DFT results

According to SCAN+rVV10, the (10-10) facet of AlPt₂Ba₂ in R-3m, no. 166 (7.5 Å film) has a DOS within ~0.2 eV of E_F of 0.586 states/eV per atom.

At the DFT (PBEsol) level, Sn₂AgCu₃S₄Se₂ in P1, no. 1 shows a formation energy per atom of -0.3 eV per atom.